Q: What does rev-vdW-DF2//r²SCAN+rVV10 give for the reaction O-WF5* + AcOH → O-WF4(OAc)* + HF (co-reactant's ligand exchange; following O-H* + WF6 → O-WF5* + HF; the grafted W is bonded to one O of the surface) on α-cristobalite SiO2(101) with 4.9 single silanols per nm² (1.63 nm² cell) (remark: r2SCAN+rVV10 missed its lab check on barriers; a lower path may exist)?
A: The energy barrier relative to the adsorbed reactants is 1.08 eV, the transition-state energy relative to the separated reactants is 0.18 eV, the backward activation energy from the adsorbed product complex is 0.47 eV and the overall barrier E_b (biggest climb from any state to a downstream state, up to and including desorption) is 1.10 eV.

Task: estimate the HSE06-D3(BJ)//r²SCAN+rVV10 result for the reaction CH3* → CH2* + H* (decomposition of an adsorbed fragment; the group's H moves to a surface P atom that is three or more bonds from its site, and its C atom bonds to a surface In atom that is two bonds from its site) at two bonded surface atoms (In-CH3 and P-H) on otherwise uncovered (110) surface of InP (periodic surface cell, 1.47 nm²) (remark: r2SCAN+rVV10 missed its lab check on barriers).
Answer: activation energy E_a 3.05 eV and E_a,rev 0.99 eV

Task: estimate the RPBE//r²SCAN+rVV10 result for the etch step *Al + *OH + HBr(g) → *Al-Br + H2O(g) (HBr turning OH into H2O) on hydroxylated α-Al2O3(0001), with 5.1 terminal OH and 5.1 bridging OH per nm² (1.37 nm² cell) (remark: not checked against measurements; a barrierless path may exist; a higher saddle may lie on the way; other bonds change too; the saddle covers only a later part of the step).
Answer: activation energy E_a referenced to the path's starting point 0.15 eV and transition-state energy relative to the separated reactants -0.18 eV

Q: What does HSE06-D3(BJ)//r²SCAN+rVV10 with a ωB97M-V cluster correction give for the reaction Si-H* + Zr(NMe2)4 → Si-NMe2* + ZrH(NMe2)3 (ligand's swap with surface hydrogen) on Si(100)-2×1 slab with the dangling bond of every dimer atom saturated by one H (slab area 1.18 nm² per cell) (remark: not checked against measurements)?
A: The energy barrier relative to the adsorbed reactants is 0.66 eV, the transition-state energy relative to the separated reactants is -0.11 eV, the backward activation energy from the adsorbed product complex is 0.78 eV and the overall barrier E_b (biggest climb from any state to a downstream state, up to and including desorption) is 1.20 eV.

Q: What does r²SCAN+rVV10 give for the reaction GaCl3(g) → GaCl2* + Cl* (dissociative adsorption; GaCl2 goes to the As atom and Cl to the Ga atom) at two bonded surface atoms (bare Ga and bare As) on clean GaAs(111)A-(2×2) surface (periodic surface cell, 1.66 nm²) (remark: this method missed its lab check on barriers)?
A: The activation barrier relative to the adsorbed state is 0.12 eV and the transition-state energy relative to the separated reactants is -1.70 eV.

Q: What does ωB97M-V//r²SCAN+rVV10 give for the etch step *TiF + HCl(g) → *TiF-Cl + H (on 1 O) (HCl splitting its H-Cl bond) on fluorinated rutile TiO2(110), with 5.2 terminal F and 5.2 bridging F per nm² (1.15 nm² cell) (remark: not checked against measurements; sensitive to the slab's thickness; the surface is metastable, as it has a lower form)?
A: The activation barrier relative to the adsorbed state is 1.79 eV, the transition-state energy relative to the separated reactants is 1.58 eV, the reverse reaction barrier is 0.34 eV and the E_a,overall (largest rise from any state to a later one) is 1.79 eV.

Task: estimate the r²SCAN+rVV10 result for the etch step COF2(g) → COF (on 1 Ge) + F (on 1 Ge) (COF2 breaking its C-F bond) on clean germanium (100) surface with buckled dimers in a p(2×2) arrangement (supercell cross-section 1.28 nm²) (remark: not checked against measurements; the path starts from an adduct; the saddle covers only a later part of the step).
Answer: activation barrier relative to the adsorbed reactants 0.26 eV, transition-state energy relative to the separated reactants -0.31 eV and overall activation barrier ΔE‡ (largest uphill difference between any state and a subsequent one) 0.26 eV

Q: What does rev-vdW-DF2//r²SCAN+rVV10 give for the reaction H* + H* → H2(g) (recombinative desorption) at two neighbouring top atoms (Al-H and Al-H) on AlN(0001) under H coverage (H on 75% of the outermost-layer atoms, 1.00 nm² cell) (remark: r2SCAN+rVV10 missed its lab check on barriers; a higher saddle may lie on the way)?
A: The E_a is 2.16 eV, the activation energy of the back reaction from an intermediate is 0.30 eV and the overall barrier E_b (biggest climb from any state to a downstream state, up to and including desorption) is 2.44 eV.

Task: estimate the RPBE//r²SCAN+rVV10 result for the etch step (*N)2(*NH)SiF + COF2(g) → (*N)2SiF2 + *NH(COF) (COF2 breaking the Si-N back bond (to *NH)) on amorphous Si3N4 surface with 4.3 F/nm² and 4.3 NH/nm² (reacting Si: initial d(Si-F) = 1.59 Å, d(Si-N) = 1.69, 1.80, 1.84 Å, 1.69 Å bond broken, 1.16 nm² supercell) (remark: r2SCAN+rVV10 missed its lab check on barriers; its edge-sharing tetrahedra may be unusually reactive; one patch of a glass that a learned potential made; one site of one small amorphous model; the path runs on past a lower adduct; the surface is metastable, as it has a lower form).
Answer: activation barrier relative to the adsorbed reactants 2.23 eV, transition-state energy relative to the separated reactants 2.32 eV, back-reaction barrier from an intermediate 0.92 eV and overall activation barrier ΔE‡ (largest uphill difference between any state and a subsequent one) 2.32 eV

Task: estimate the RPBE//r²SCAN+rVV10 result for the reaction O-H* + ZnEt2 → O-ZnEt* + C2H6 (first ligand exchange) on monoclinic HfO2(-111) with a hydroxylated surface: terminal OH 2.3 nm⁻², bridging OH 2.3 nm⁻², H2O 2.3 nm⁻² (periodic surface cell, 1.31 nm²) (remark: r2SCAN+rVV10 missed its lab check on barriers; other bonds change too).
Answer: activation barrier relative to the adsorbed state 0.36 eV, transition-state energy relative to the separated reactants 1.38 eV, backward barrier from the adsorbed products 1.35 eV and max(E_j − E_i) over all states i and later states j of the reaction path, including the desorbed state 1.38 eV

Task: estimate the PBE0-D3(BJ) on r²SCAN+rVV10 geometries result for the reaction Ta-N + H2 → Ta-H + H-N of one molecule with one Ta-N bond in amorphous Ta3N5 (at the bond with the lowest transition state found) (remark: barely checked against measurements; a learned potential made the glass; probably about 0.2 eV too low, to judge by coupled cluster on molecules; the search is unsure in glasses with a metal; the attacked bond doesn't fully break).
Answer: transition-state energy above the molecule's lowest state beside the bond 0.29 eV

Q: What does HSE06-D3(BJ)//r²SCAN+rVV10 give for the etch step (*Si)GeF3 + HF(g) + H2O(g) → *SiH + GeF4(g) + H2O(g) (HF breaking the last Ge-Si back bond, with H2O as the proton's relay; once the site has reacted with 2 HF) on H/Si0.5Ge0.5(100)-(2×1) at a coverage of one H on each dimer atom (reacting Ge initially has nearest neighbors F at 1.73, 1.75 and 1.75 Å and Si at 2.39 Å and loses its bond to the one at 2.39 Å, 1.22 nm² cell) (remark: r2SCAN+rVV10 missed its lab check on barriers; a lower path may exist; one random arrangement of the alloy)?
A: The activation barrier relative to the adsorbed reactants is 2.53 eV and the transition-state energy relative to the separated reactants is 1.61 eV.